DFT results

| Crystal | Symmetry | System | Method | Density of states within about 0.4 eV of the Fermi energy [states/eV per atom] |
|---|---|---|---|---|
| cubic LiO₆RuSr₂ | Fm3̄m | V_{Sr} (q = 0) defect, calculated in a cell of 40 atoms | rMGGAC | 0.403 |